hydroxylated α-cristobalite SiO2(101) (single silanols, 4.9 OH/nm²), band of the antisymmetric C-H stretch of CH3 bonded to O (6 modes per cell) at the reacting site after the step O-H* + Si(nPr)(OMe)3 → O-Si(OMe)3* + C3H8, 1.6 nm² surface cell; rev-vdW-DF2 (remark: the product may have lower forms); mean bond length ⟨r⟩ of the stretching bonds 1.100 Å
otherwise H-covered Si(111), band of the Si-B stretch of BH3 bonded to Si (one mode per cell) at the reacting site after the step B2H6(g) → BH3* + BH3(g) (at two neighbouring top atoms (bare Si and bare Si)), 1.2 nm² cell; r2SCAN+rVV10 (remark: the product may have lower forms); mean bond length ⟨r⟩ of the stretching bonds 2.027 Å; Cartesian force constant of the bonded pair projected onto the bond axis 6.5 eV/Å²